AgIn2AsTe2 (I-4m2) by r2SCAN+rVV10 => lattice thermal conductivity along a at 300 K by the Boltzmann equation in r2SCAN 2.31 W/(m K), lattice thermal conductivity along b at 300 K by the Boltzmann equation in r2SCAN 2.31 W/(m K), lattice thermal conductivity along c at 300 K by the Boltzmann equation in r2SCAN 1.28 W/(m K), free path beyond which half of the heat is carried at 300 K by the Boltzmann equation in r2SCAN 19.4 nm, mean lattice thermal conductivity with one isotope of each element at 300 K by the Boltzmann equation in r2SCAN 1.97 W/(m K), share of the heat-carrying phonons' scattering that is by four-phonon collisions at 300 K by the Boltzmann equation in r2SCAN 29.0 %